Calculations on Pt5Ag (space group Cmmm) with EAM (force field) yield an average volume per atom of 15.1 Å³/atom. With DFT (r2SCAN), we obtain for CdZr2Mo (space group P4/mmm, #123) an average volume per atom of 20.3 Å³/atom.